First-principles data

Within r2SCAN ΔSCF on r2SCAN+rVV10 geometries, a Co atom (in C11H10Co2O5; bonded to 5 C, and to 2 Co of the surface) of the adsorbed product of the step CCTBA → CO* + C11H10Co2O5* (CCTBA dissociates at its Co-C bond) on clean Co(0001) surface (adsorbed at a surface density of 1.19 × 10¹⁴ per cm²) (remark: its lab check passed, but had no case like this; the product may have lower forms; less sure for a transition metal in a compound) is found to have a Co 2p3/2 BE shift from the substrate signal of 0.66 eV, a Co 2p3/2 BE shift from the substrate line (initial-state part only) of 0.16 eV and a final-state relaxation term in BE(Co 2p3/2) − BE(substrate Co 2p3/2) of 0.50 eV.